DFT results

V3C2F (P-4m2) by PET-OMat-S (machine-learned potential) => shear modulus (Hill average) 89.80 GPa, Young's modulus (Hill average) 225.4 GPa, elastic constant C11 327.6 GPa, elastic constant C12 36.74 GPa, elastic constant C13 86.24 GPa, elastic constant C33 306.9 GPa
zinc-blende BeSe (F-43m) by LDA => shear modulus (Hill average) 56.52 GPa, Young's modulus (Hill average) 138.5 GPa, elastic constant C11 138.2 GPa, elastic constant C12 57.00 GPa, elastic constant C44 70.54 GPa
cubic SrSnO3 (Pm-3m) by PET-OMAD-S (machine-learned potential) => shear modulus (Hill average) 91.79 GPa, Young's modulus (Hill average) 229.4 GPa, elastic constant C11 302.1 GPa, elastic constant C12 78.11 GPa, elastic constant C44 80.34 GPa, Poisson's ratio (Hill average) 0.250
Pd4Au3Ag (C2/m, No. 12) by MACE-MPA-0 (machine-learned potential) => shear modulus (Hill average) 42.33 GPa, Young's modulus (Hill average) 115.3 GPa, Poisson's ratio (Hill average) 0.362, longitudinal speed of sound in a polycrystal 3.730 km/s, transverse speed of sound in a polycrystal 1.736 km/s, elastic Debye temperature 228.1 K
GeSi7 (P-4m2, No. 115) by PET-OMat-S (machine-learned potential) => shear modulus (Hill average) 58.76 GPa, Young's modulus (Hill average) 142.8 GPa, elastic constant C11 171.5 GPa, elastic constant C12 26.84 GPa, elastic constant C13 53.55 GPa, elastic constant C33 142.1 GPa
Pb5STe4 (I4/mmm, No. 139) by GFN1-xTB (tight binding) => shear modulus (Hill average) 43.82 GPa, Young's modulus (Hill average) 113.6 GPa, elastic constant C11 140.8 GPa, elastic constant C12 119.0 GPa, elastic constant C13 3.99 GPa, elastic constant C33 304.5 GPa
In2AlPSb2 (I-4m2, No. 119) by GGA-PBEsol => shear modulus (Hill average) 26.39 GPa, Young's modulus (Hill average) 67.87 GPa, elastic constant C11 94.01 GPa, elastic constant C12 23.83 GPa, elastic constant C13 40.74 GPa
Ca3Ag3PSb2 (P-6) by PET-OMat-S (machine-learned potential) => shear modulus (Hill average) 29.44 GPa, Young's modulus (Hill average) 74.65 GPa, elastic constant C11 87.34 GPa, elastic constant C12 29.12 GPa, elastic constant C13 39.42 GPa, elastic constant C33 93.18 GPa